Crystal; Symmetry; Functional; ΔHf [eV/atom]
RbLiO; Pnma; r²SCAN; -1.5